{"formula": "LaPdAl4", "sg": "Cmcm", "xc": "DFT (r2SCAN)", "volume [Å³ per atom]": 19.5}
{"formula": "SrPdIn6", "sg": "P4/mmm, #123", "xc": "DFT (r2SCAN)", "field gradient Vzz (Sr) [×10²¹ V/m²]": 2.80, "field gradient's asymmetry (Sr)": 0.00, "quadrupole coupling size (Sr) [MHz]": 20.6, "highest NQR line (Sr) [MHz]": 3.44}
{"formula": "LaNiPdAl", "sg": "R3m, #160", "xc": "DFT (r2SCAN)", "unscreened plasma energy of free electrons [eV]": 4.94, "least unscreened plasma energy over polarisations [eV]": 3.68, "lowest plasmon [eV]": 11.96, "plasmonic quality −ε1/ε2 at 633 nm": 0.25, "sunlight absorbed by an opaque piece [%]": 38, "daylight through a 10 nm film [%]": 29}
{"formula": "CrTi4Te8", "sg": "C2/m", "xc": "r²SCAN+rVV10", "net magnetic moment [μB per atom]": 0.46}
{"formula": "Rb3SrCd2Br9", "sg": "P-3m1, #164", "xc": "r²SCAN with spin–orbit coupling", "r2SCAN gap with the coupling [eV]": 2.72}
{"formula": "Li3Mg5SnAs3", "sg": "R3m", "xc": "DFT (r2SCAN)", "formation energy [eV per atom]": -0.70}
{"formula": "RbNa2Cu3As2", "sg": "R-3m, #166", "xc": "DFT (r2SCAN)", "mean Bader charge (Rb) [e]": 0.72, "mean Bader charge (Na) [e]": 0.83, "mean Bader charge (Cu) [e]": -0.06, "mean Bader charge (As) [e]": -1.09}
{"formula": "Eu2BiVO6", "sg": "Cmc21", "xc": "DFT (r2SCAN)", "mean Bader basin volume (Eu) [Å³]": 17.6, "mean Bader basin volume (Bi) [Å³]": 20.4, "mean Bader basin volume (V) [Å³]": 8.1, "mean Bader basin volume (O) [Å³]": 15.5}
{"formula": "CuSbBO5", "sg": "C2/c, #15", "xc": "r²SCAN shifted to the HSE06 gap", "onset of direct absorption at 1 per μm [eV]": 3.69, "calculated onset above band gap [eV]": 0.08, "onset of direct absorption at 10 per μm [eV]": 3.72, "direct absorption at 589 nm [per μm]": 0.00, "efficiency of an ideal solar cell 0.5 μm thick by direct absorption [%]": 0.6}
{"formula": "Y2Pt4AgAl3", "sg": "P-4m2, #115", "xc": "DFT (r2SCAN)", "absorption of a small sphere in water (400 to 700 nm) [μm²/μm³]": 25, "absorption of a small sphere in water (700 to 1350 nm) [μm²/μm³]": 5.0}
{"formula": "C17H15BrO4", "sg": "Pc, #7", "xc": "r²SCAN+rVV10", "nearest neighbours (C–H) [Å]": 1.08, "nearest neighbours (C–O) [Å]": 1.21, "nearest neighbours (C–C) [Å]": 1.38, "nearest neighbours (C–Br) [Å]": 1.89}
{"formula": "C7H7Ag2BrO8S", "sg": "P-1, #2", "xc": "r²SCAN+rVV10", "mean electron effective mass [electron masses]": 3.10}
{"formula": "Y6Ni2Bi", "sg": "Immm", "xc": "DFT (r2SCAN)", "mean Bader basin volume (Y) [Å³]": 22.4, "mean Bader basin volume (Ni) [Å³]": 28.5, "mean Bader basin volume (Bi) [Å³]": 46.8}
{"formula": "RhGeSe4", "sg": "C2/m, #12", "xc": "r²SCAN+rVV10", "colour CIELAB (L*)": 75, "colour CIELAB (a*)": 0.00, "colour CIELAB (b*)": -1, "colour CIELAB (C*)": 1}
{"formula": "Sc4TiAl3", "sg": "P4/mmm, #123", "xc": "DFT (r2SCAN)", "colour CIELAB (L*)": 79, "colour CIELAB (a*)": 2, "colour CIELAB (b*)": 4, "colour CIELAB (C*)": 4}
{"formula": "LaNb2Ni9", "sg": "R-3m, #166", "xc": "DFT (r2SCAN)", "field gradient Vzz (La) [×10²¹ V/m²]": -0.49, "field gradient's asymmetry (La)": 0.00, "quadrupole coupling size (La) [MHz]": 2.45, "highest NQR line (La) [MHz]": 0.524, "field gradient Vzz (Nb) [×10²¹ V/m²]": 5.12, "field gradient's asymmetry (Nb)": 0.00}